crystal; system; theory; remark; thermodynamic transition level ε(+2/0) relative to the valence band maximum at a hydrostatic volumetric strain of -1.5% [eV]; thermodynamic transition level ε(+2/0) relative to the valence band maximum at a hydrostatic volumetric strain of +1.5% [eV]; ε(+2/0) − E_VBM at -2% (001) biaxial strain, lowest-energy orientation [eV]; ε(+2/0) − E_VBM at +2% (001) biaxial strain, lowest-energy orientation [eV]; thermodynamic transition level (+2/0) relative to the valence band maximum, uniaxial stress along [110] giving -1% strain, energetically preferred orientation [eV]; thermodynamic transition level (+2/0) relative to the valence band maximum, uniaxial stress along [110] giving +1% strain, energetically preferred orientation [eV]
GaP; complex formed by hydrogen in an interstitial position and sulfur incorporated on the phosphorus sublattice (H_i–S_P), lowest formation energy configuration for each q; HSE; "the pair may not be bound; not checked against measurements"; 0.597; 0.669; 0.508; 0.559; 0.565; 0.620